Calculated properties

HfO2 (Pca21), Ti on Hf's site next to interstitial H, charge -3, spin 1, about C1 symmetry, nucleus: Hf with 7 O at 2.04 to 2.28 Å, 3.51 Å from the atom with the most spin by DFT-HSE06 (remark: hardly checked against measurements for such a metal; the electron may be partly the host's own; the isotropic part lacks core polarization) → principal component of A(¹⁷⁷Hf) with the smallest absolute value 2.06 MHz, ¹⁷⁷Hf HFC principal value Aii (second largest in magnitude) 2.25 MHz, ¹⁷⁷Hf principal hyperfine coupling constant (largest in magnitude) 2.54 MHz